DFT results

ZrTi3Nb2N6 (zirconium titanium niobium nitride) (P4/mmm), +4.5% uniaxial strain along [100], other dimensions held by PBEsol → electronic DOS in a window of about ±0.4 eV centered on the Fermi energy 0.467 states/eV per atom, E_strain 30.73 meV atom⁻¹, uniaxial stress (tension positive) 20.76 GPa